DFT results

Sr3ThN3 (Pm-3m) was studied in DFT (r2SCAN), where its net magnetization equals 0.12 μ_B/atom. TaS2Br2 (P-1) was studied in r2SCAN+rVV10, where its net magnetization equals 0.00 μ_B/atom. Within DFT (r2SCAN), CoDySi₃ (I4mm) (remark: 4f moments left out) is found to have a net magnetization of 0.00 μ_B/atom. Within r2SCAN+rVV10, scheelite-type CaO₄Se is found to have a net magnetization of 0.00 μ_B/atom. Within DFT-LDA, TiNb3S6 (P6322) is found to have a net magnetization of 0.10 μ_B/atom. IrTe₂ (P-3m1) was studied in DFT (r2SCAN), where its net magnetization equals 0.00 μ_B/atom. GeP₂PbS₆ (P2₁) was studied in HSE06+D3, where its net magnetization equals 0.00 μ_B/atom. KPSe₄Sr (P2₁/m) was studied in r2SCAN+rVV10, where its net magnetization equals 0.00 μ_B/atom. Within DFT (r2SCAN), Ge₂IrLu (Immm) is found to have a net magnetization of 0.00 μ_B/atom. Within optB86b-vdW, Cu2CdI4 (I222) is found to have a net magnetization of 0.00 μ_B/atom. insoluble anhydrite (CaO₄S) was studied in DFT (r2SCAN), where its net magnetization equals 0.00 μ_B/atom. Within DFT (r2SCAN), DyIrSi (Pnma) (remark: 4f moments left out) is found to have a net magnetization of 0.00 μ_B/atom. Bi₂CaCeO₆ (C2/m) was studied in DFT (r2SCAN), where its net magnetization equals 0.00 μ_B/atom. B₆Ta₂Zr (P6/mmm) was studied in DFT (r2SCAN), where its net magnetization equals 0.00 μ_B/atom. Within DFT (r2SCAN), MoNbO₁₀P₂ (P4) (remark: the magnetic order is undecided) is found to have a net magnetization of 0.07 μ_B/atom. PdAu2TiO6 (C2/m) was studied in rev-vdW-DF2, where its net magnetization equals 0.00 μ_B/atom. In₂Se₂₄Sm₁₁Tl₁₁ (P-3m1) was studied in r2SCAN+rVV10 (remark: 4f moments left out), where its net magnetization equals 0.00 μ_B/atom. Within DFT (r2SCAN), PPtTb (P-6m2) (remark: 4f moments left out) is found to have a net magnetization of 0.00 μ_B/atom. ThPt3B2 (P6/mmm) was studied in r2SCAN+rVV10, where its net magnetization equals 0.00 μ_B/atom. Within DFT (PBE), CsIr (Cmcm) is found to have a net magnetization of 0.00 μ_B/atom. LuNiSn (Pnma) was studied in DFT (r2SCAN), where its net magnetization equals 0.00 μ_B/atom. Within DFT (PBE), BaCsPt₄ (F-43m) is found to have a net magnetization of 0.00 μ_B/atom. LaPdSbO6 (P312) was studied in r2SCAN+rVV10, where its net magnetization equals 0.00 μ_B/atom. Within DFT (r2SCAN), Si₃V₃W₂ (P3) is found to have a net magnetization of 0.00 μ_B/atom.